HSE06 predicts that a palladium dopant on a silicon site in β-Si3N4 (charge 0, spin 1, about C1 symmetry, nucleus: N with 2 Si at 1.71 to 1.72 Å and 1 Pd at 1.88 Å, 1.88 Å from the atom with the most spin) (remark: the ground state is unsure) has a ¹⁴N A-tensor eigenvalue of smallest magnitude of -0.49 MHz, a ¹⁴N principal hyperfine coupling constant (middle by magnitude) of 3.90 MHz, a principal ¹⁴N hyperfine coupling constant of largest magnitude of 21.0 MHz and a core spin-polarisation contribution to the ¹⁴N Fermi contact term of -8.21 MHz.